DFT results

formula; symmetry; system; lab value; method; remark; result
monoclinic Au2RbCs5Ge8; Pm; -; -; r²SCAN; -; calculated VBM–CBM gap 1.05 eV
AuPdSn2; P-3m1; -; -; optB88-vdW; -; D(E) averaged from about 0.4 eV below to about 0.4 eV above E_F 0.373 states/eV per atom
orthorhombic ordered Sn0.5Ge0.5O2; Pmmm; -; -; SevenNet-0+D3(BJ) (machine-learned potential); -; ΔH_f -1.71 eV atom⁻¹
Cs2Mg2Br3I3; P-6m2; Cu substituting for Mg, 1 in 6; -; PET-OMat-S (machine-learned potential); -; energy of substitution 3.35 eV
monoclinic ordered W0.5Mo0.5Te2; P21/m; Cl substituting for Te (Cl_Te) (site 3 of 4), 1 in 16; -; r2SCAN+rVV10; doubtful: it includes the strain energy of another functional's geometry; energy of substitution -0.49 eV
WC-type WN; -; -; formation enthalpy -0.127 eV/atom (δ, WC-type, 298 K); PW91; doubtful: it includes the strain energy of another functional's geometry; ΔH_f -0.30 eV atom⁻¹
trigonal BiTeI; P3m1; two-dimensional (2D) nanosheet, 3 layers; -; LDA; -; electron band mass 0.64 m_e
rhombohedral Al3Cu; R-3m; -; -; LDA; -; D(E) averaged from about 0.2 eV below to about 0.2 eV above E_F 0.358 states/eV per atom
trigonal Al2AsBi (11-20) surface; P3m1; 6.4 Å film; -; HSE; -; calculated VBM–CBM gap 0.76 eV
orthorhombic Ta2TiSi6; C222; -; -; GGA-PBE; -; "D(E) averaged from about 0.2 eV below to about 0.2 eV above E_F 0.243 states/eV per atom; Voigt–Reuss–Hill shear modulus 137.2 GPa; E_Hill 325.1 GPa; Poisson's ratio ν_H in the Hill approximation 0.184; longitudinal wave speed c_L in a polycrystal 6.942 km/s; isotropic aggregate V_S 4.318 km/s"
rhombohedral NiClBr; R3m; -; -; PBE+D3(BJ); -; largest local spin magnetic moment μ_spin 1.438 μ_B
cubic CoVSi (110) surface; F-43m; 9.5 Å film; -; r²SCAN; -; "mean distance to the closest neighbouring atom 2.267 Å; film thickness t from the outermost nuclear positions 7.537 Å; shortest interatomic distance 2.232 Å"